DFT results

Calculations on LiBC2O4F2·2H2O (No. 14) with r²SCAN+rVV10 yield a dNN(H–O) of 0.97 Å, a dNN(C–O) of 1.21 Å, a dNN(B–F) of 1.37 Å and a dNN(Li–O) of 2.02 Å.

Calculations on C7H8Cl2O4 (No. 5) with r²SCAN+rVV10 yield a dNN(C–H) of 1.09 Å, a dNN(C–O) of 1.18 Å and a dNN(C–Cl) of 1.79 Å.

With r2SCAN, we obtain for Li4Ge5O12 (No. 2) a dNN(Ge–O) of 1.73 Å and a dNN(Li–O) of 1.99 Å.

Calculations on CsAgSeBr6 (P312) with r²SCAN+rVV10 yield a dNN(Se–Br) of 2.59 Å, a dNN(Ag–Br) of 2.83 Å and a dNN(Cs–Br) of 3.55 Å.

With r2SCAN, we obtain for BaPtZn3 (No. 63) a shortest Zn–Zn distance of 2.55 Å, a dNN(Pt–Zn) of 2.57 Å and a dNN(Ba–Pt) of 3.41 Å.

Calculations on BaLa8Co4 (No. 87) with r2SCAN yield a dNN(La–Co) of 2.63 Å and a dNN(Ba–La) of 4.08 Å.

With r2SCAN, we obtain for Y4W2Ge3C3 (C2/c) a dNN(W–C) of 2.11 Å, a dNN(Y–C) of 2.45 Å and a shortest Ge–Ge distance of 2.56 Å.

Calculations on CePu2I6 (No. 12) with r²SCAN+rVV10 yield a dNN(Pu–I) of 3.15 Å and a dNN(Ce–I) of 3.20 Å.

With r2SCAN, we obtain for Pu2HCl3 (No. 12) a dNN(Pu–H) of 2.39 Å and a dNN(Pu–Cl) of 2.80 Å.

With r²SCAN+rVV10, we obtain for C10H8BrNO3 (No. 4) a dNN(C–H) of 1.08 Å, a dNN(C–O) of 1.23 Å, a dNN(O–N) of 1.28 Å, a shortest C–C distance of 1.35 Å, a dNN(C–N) of 1.36 Å and a dNN(C–Br) of 1.89 Å.

Calculations on beta-HgI2 with r²SCAN+rVV10 yield a dNN(Hg–I) of 2.66 Å.

Calculations on La12Cu6O25 (No. 5) with r2SCAN yield a dNN(Cu–O) of 1.89 Å and a dNN(La–O) of 2.32 Å.